Simulation summary

Q: What does r2SCAN+rVV10 give for the etch step (*Ge)2(*GeBr)GeBr + MeOH(g) → (*Ge)2(*GeBr)Ge(OCH3) + HBr(g) (MeOH replacing Br) on (2×1)-reconstructed Ge(100) surface with each dimer atom capped by a single Br (1.28 nm² cell)?
A: The dipole moment change Δμ$_{z}$ per cell (z pointing out of the surface, after minus before the step, any volatile product removed) is 0.13 e Å.